## a-Al2O3 (7.2 OH/nm²), N atom (bonded to 2 C and Si) of intact adsorbed SiH2(NEt2)2, adsorbate coverage of 0.45 per nm²
r2SCAN+rVV10 results
remark: one small patch, and a learned potential made the glass; the surface is metastable, as it has a lower form
N–C bond length: 1.46 angstrom
N–Si bond length: 1.71 angstrom
height relative to the topmost heavy atom of the surface before adsorption: 1.7 angstrom